{"compound": "Zr6PS9Te2", "system": "sheet, middle pair", "method": "r²SCAN", "remark": "doubtful: the reference from which the result counts may be unsound", "interaction energy of the pair (negative for attraction) [eV]": -0.680}
{"compound": "rhombohedral Ti₂InN", "space_group": "R3m", "system": "neutral hydrogen interstitial defect, 28-atom cell, from the pure elements", "method": "r²SCAN", "formation energy [eV]": -0.14}
{"compound": "Ti3W", "space_group": "Cmcm", "method": "r2SCAN+SOC", "volume [Å³ per atom]": 16.5}
{"compound": "monoclinic BeHg₄Te₅ (010) surface", "space_group": "Cm", "system": "4.5 Å film", "method": "HSEsol", "calculated band gap [eV]": 2.14}
{"compound": "tetragonal BaIrRhP₂", "space_group": "I4̄m2", "method": "MACE-MPA-0 (machine-learned potential)", "formation energy [eV per atom]": -0.91}
{"compound": "tetragonal Al₄PAs₃", "space_group": "P4̄m2", "system": "tin-on-phosphorus substitution, 1 in 4", "method": "r²SCAN", "lattice constant a [Å]": 3.995, "lattice constant c [Å]": 11.44, "mean distance from the doped site to its 4 nearest neighbours [Å]": 2.622, "change in volume per atom [%]": 2.439}
{"compound": "CdGa2SiO6", "space_group": "P-3m1", "system": "neutral Ga vacancy, 40-atom cell, from the pure elements", "method": "r²SCAN", "formation energy [eV]": 8.58}
{"compound": "Ca2CoNiN2", "space_group": "Pmmm", "system": "neutral N vacancy (next to 2 Co), 24-atom cell", "method": "r²SCAN", "mean outward shift of the defect site's first shell of neighbours [Å]": -0.198, "largest shift of a host atom [Å]": 0.198}
{"compound": "tetragonal BaY₂O₂ (100) surface", "space_group": "I4/mmm", "system": "7.9 Å film", "method": "HSE", "work function [eV]": 2.26}
{"compound": "monoclinic Hf₂Se₃ (010) surface", "space_group": "C2/c", "system": "5.6 Å film", "method": "HSE", "calculated band gap [eV]": 0.00}
{"compound": "orthorhombic Ti₆WIr₅", "space_group": "Cmmm", "system": "neutral iridium-site vacancy (site 2 of 3), 36-atom cell", "method": "r2SCAN+SOC", "density of states within about 0.4 eV of the Fermi level [states/eV per atom]": 0.683}
{"compound": "rhombohedral BaPd₂Au (112̄0) surface", "space_group": "R3̄m", "system": "11.6 Å film", "method": "HISS", "density of states within about 0.2 eV of the Fermi level [states/eV per atom]": 0.290}